First-principles data

Compound; Symmetry; Theory; Computed band gap by G0W0, before the exciton [eV]
CdGe₂O₅; P1̄, triclinic; G0W0 from r2SCAN, before the exciton; 4.27
MgGeAs2; I-42d; G0W0 from r2SCAN, before the exciton; 1.70
delafossite silver aluminum oxide; R3̄m, rhombohedral; G0W0 from r2SCAN, before the exciton; 2.95
Ca₂AuTaO₆; P2₁/m, monoclinic; G0W0 from r2SCAN, before the exciton; 3.08
InVO₂(SeO₃)₂; Pm, monoclinic; G0W0 from r2SCAN, before the exciton; 3.69
pseudobrookite-type aluminium titanate; -; G0W0 from r2SCAN, before the exciton; 5.84
LiGe₂N₃; Cmc2₁, orthorhombic; G0W0 from r2SCAN, before the exciton; 4.78
SrMo₅O₈; P2₁/c, monoclinic; G0W0 from r2SCAN, before the exciton; 0.60